Computed values

Hf(NH)I<sub>3</sub>* → HfNI<sub>3</sub>* + H* on Hf/N-terminated HfN(100)
functional: harmonic transition-state theory on RPBE//rev-vdW-DF2
log10 of the forward rate constant in s⁻¹ (200 °C): -5.4
log10 of the forward rate constant in s⁻¹ (300 °C): -2.2
log10 of the forward rate constant in s⁻¹ (400 °C): 0.0
log10 of the backward rate constant in s⁻¹ (300 °C, per site at unit coverages): -1.1

the reaction Ru(acac)3* → Ru(CH3C(O)CHC(CH2)O)(acac)2* + H* on Ru(10-15) precovered with 5.9 NH per nm², 1.69 nm² cell, acac: acetylacetonate
functional: harmonic transition-state theory on RPBE//rev-vdW-DF2
remark: the layer rearranges into a higher form than its reference, and a lower one may exist; the search may have missed a lower arrangement of the layer; may be too fast, as any rise to the separated fragments isn't counted; the reactant is unbound in this method, so this means little
log10 of the forward rate constant in s⁻¹ (200 °C): 5.3
log10 of the forward rate constant in s⁻¹ (300 °C): 6.5
log10 of the forward rate constant in s⁻¹ (400 °C): 7.4

CH<sub>3</sub>CH<sub>2</sub>CH<sub>2</sub>(a) → CH<sub>3</sub>CHCH<sub>2</sub>(a) + H(a) on the Rh(100) facet
functional: harmonic transition-state theory on rev-vdW-DF2
remark: this method missed its lab check on barriers
log10 of the forward rate constant in s⁻¹ (200 °C): 10.6
log10 of the forward rate constant in s⁻¹ (300 °C): 11.0
log10 of the forward rate constant in s⁻¹ (400 °C): 11.3
log10 of the backward rate constant in s⁻¹ (300 °C, per site at unit coverages): 5.9

the reaction CHCHCCHO* → CHCHCCO* + H* on Ir(100)
functional: harmonic transition-state theory on r2SCAN+rVV10//rev-vdW-DF2
remark: the same calculation in rev-vdW-DF2 missed its lab check on barriers
log10 of the forward rate constant in s⁻¹ (200 °C): 6.4
log10 of the forward rate constant in s⁻¹ (300 °C): 7.8
log10 of the forward rate constant in s⁻¹ (400 °C): 8.8
log10 of the backward rate constant in s⁻¹ (300 °C, per site at unit coverages): 7.1

Ta(NH<sub>2</sub>)I<sub>4</sub>(ads) → Ta(NH<sub>2</sub>)I<sub>3</sub>(ads) + I(ads) on ε-TaN(10-11) (N termination)
functional: harmonic transition-state theory on optB88-vdW//rev-vdW-DF2
remark: the same calculation in rev-vdW-DF2 missed its lab check on barriers
log10 of the forward rate constant in s⁻¹ (200 °C): 11.8
log10 of the forward rate constant in s⁻¹ (300 °C): 11.9
log10 of the forward rate constant in s⁻¹ (400 °C): 11.9
log10 of the backward rate constant in s⁻¹ (300 °C, per site at unit coverages): 0.6

reaction Al(dmap)Cl* → AlCl* + dmap* on Al-terminated Ni2Al3(10-11), dmap: 1-dimethylamino-2-propoxide
functional: harmonic transition-state theory on RPBE//rev-vdW-DF2
remark: DFT didn't follow the whole path
log10 of the forward rate constant in s⁻¹ (200 °C): -0.6
log10 of the forward rate constant in s⁻¹ (300 °C): 1.8
log10 of the forward rate constant in s⁻¹ (400 °C): 3.4
log10 of the backward rate constant in s⁻¹ (300 °C, per site at unit coverages): -0.3

CH<sub>3</sub>CH<sub>2</sub>OH* → CH<sub>3</sub>CHOH* + H* on Mo(110) already carrying 1.7 × 10¹⁴ C<sub>6</sub>H<sub>6</sub>/cm², surface cell area 1.75 nm²
functional: harmonic transition-state theory on r2SCAN+rVV10//rev-vdW-DF2
remark: the same calculation in rev-vdW-DF2 missed its lab check on clean surfaces' barriers
log10 of the forward rate constant in s⁻¹ (200 °C): 7.3
log10 of the forward rate constant in s⁻¹ (300 °C): 8.2
log10 of the forward rate constant in s⁻¹ (400 °C): 8.8
log10 of the backward rate constant in s⁻¹ (300 °C, per site at unit coverages): 3.1

the reaction CH3CHCHC(CH3)O* → CH3CCHC(CH3)O* + H* on Al-terminated NiAl(100)
functional: harmonic transition-state theory on r2SCAN+rVV10//rev-vdW-DF2
remark: the same calculation in rev-vdW-DF2 missed its lab check on barriers
log10 of the forward rate constant in s⁻¹ (200 °C): 0.9
log10 of the forward rate constant in s⁻¹ (300 °C): 3.1
log10 of the forward rate constant in s⁻¹ (400 °C): 4.7
log10 of the backward rate constant in s⁻¹ (300 °C, per site at unit coverages): 2.3
log10 of the reaction probability per collision from the gas (300 °C): 0.0

reaction Al(C2H5)* → Al* + C2H5* on Al-terminated D023-ZrAl3(110)
functional: harmonic transition-state theory on rev-vdW-DF2
remark: this method missed its lab check on barriers
log10 of the forward rate constant in s⁻¹ (200 °C): 4.6
log10 of the forward rate constant in s⁻¹ (300 °C): 6.0
log10 of the forward rate constant in s⁻¹ (400 °C): 7.0
log10 of the backward rate constant in s⁻¹ (300 °C, per site at unit coverages): 6.7

formation of SiH<sub>3</sub>* and Cl* from SiH<sub>3</sub>Cl* on the Co/Si-terminated CoSi(100) slab with PF<sub>3</sub> preadsorbed at a surface density of 4.3 nm⁻², surface cell area 1.17 nm²
functional: harmonic transition-state theory on RPBE//rev-vdW-DF2
remark: it may split as it lands
log10 of the forward rate constant in s⁻¹ (200 °C): 0.0
log10 of the forward rate constant in s⁻¹ (300 °C): 2.1
log10 of the forward rate constant in s⁻¹ (400 °C): 3.5

TaBr* → Ta* + Br* elementary step on the (110) facet of Al<sub>3</sub>Ta (Al termination, 2.9 I/nm² precoverage), surface cell area 1.4 nm²
functional: harmonic transition-state theory on rev-vdW-DF2
remark: this method missed its lab check on clean surfaces' barriers; an adsorbed state may be short-lived
log10 of the forward rate constant in s⁻¹ (200 °C): 8.6
log10 of the forward rate constant in s⁻¹ (300 °C): 9.3
log10 of the forward rate constant in s⁻¹ (400 °C): 9.8
log10 of the backward rate constant in s⁻¹ (300 °C, per site at unit coverages): 10.3

CH<sub>3</sub>CHCHC* → CH<sub>3</sub>CCHC* + H* on Al/Ru-terminated RuAl(110)
functional: harmonic transition-state theory on r2SCAN+rVV10//rev-vdW-DF2
remark: the same calculation in rev-vdW-DF2 missed its lab check on barriers; the slab's lower magnetic state isn't used
log10 of the forward rate constant in s⁻¹ (200 °C): 7.1
log10 of the forward rate constant in s⁻¹ (300 °C): 8.0
log10 of the forward rate constant in s⁻¹ (400 °C): 8.7
log10 of the backward rate constant in s⁻¹ (300 °C, per site at unit coverages): 6.3

SiH<sub>2</sub>Cl<sub>2</sub>(ads) → SiHCl<sub>2</sub>(ads) + H(ads) on Si-terminated NiSi<sub>2</sub>(111), PF<sub>3</sub>-precovered at 1.7 nm⁻², surface cell area 1.15 nm²
functional: harmonic transition-state theory on r2SCAN+rVV10//rev-vdW-DF2
remark: the same calculation in rev-vdW-DF2 missed its lab check on clean surfaces' barriers; an adsorbed state may be short-lived
log10 of the forward rate constant in s⁻¹ (200 °C): 7.3
log10 of the forward rate constant in s⁻¹ (300 °C): 8.1
log10 of the forward rate constant in s⁻¹ (400 °C): 8.7
log10 of the backward rate constant in s⁻¹ (300 °C, per site at unit coverages): -1.0

the reaction cyclo[C(CH3)CH2CH2CHCH]* → MeCpH* + H* on Si-terminated HfSi(210) (axes b < c < a), MeCpH: 1-methylcyclopentadiene
functional: harmonic transition-state theory on r2SCAN+rVV10//rev-vdW-DF2
remark: the same calculation in rev-vdW-DF2 missed its lab check on barriers
log10 of the forward rate constant in s⁻¹ (200 °C): 7.8
log10 of the forward rate constant in s⁻¹ (300 °C): 8.8
log10 of the forward rate constant in s⁻¹ (400 °C): 9.5
log10 of the backward rate constant in s⁻¹ (300 °C, per site at unit coverages): 8.1

SiHCl<sub>3</sub>* → SiCl<sub>3</sub>* + H* on Mo-precovered, Si-terminated tetragonal MoSi<sub>2</sub>(112) (19.4 Mo/nm²), surface cell area 1.24 nm²
functional: harmonic transition-state theory on r2SCAN+rVV10//rev-vdW-DF2
remark: the same calculation in rev-vdW-DF2 missed its lab check on clean surfaces' barriers; an adsorbed state may be short-lived; it may split as it lands; the path may rise further; only an estimate, as no saddle converged; may be too fast, as any rise to the separated fragments isn't counted; further bonds break past the saddle
log10 of the forward rate constant in s⁻¹ (200 °C): 9.7
log10 of the forward rate constant in s⁻¹ (300 °C): 10.1
log10 of the forward rate constant in s⁻¹ (400 °C): 10.5

the reaction SiI2N(CH3)2* → SiIN(CH3)2* + I* on Si/Ti-terminated Ti5Si3(0001)
functional: harmonic transition-state theory on optB88-vdW//rev-vdW-DF2
remark: the same calculation in rev-vdW-DF2 missed its lab check on barriers; the program warned about an electronic state
log10 of the forward rate constant in s⁻¹ (200 °C): 5.5
log10 of the forward rate constant in s⁻¹ (300 °C): 6.7
log10 of the forward rate constant in s⁻¹ (400 °C): 7.6
log10 of the backward rate constant in s⁻¹ (300 °C, per site at unit coverages): -4.7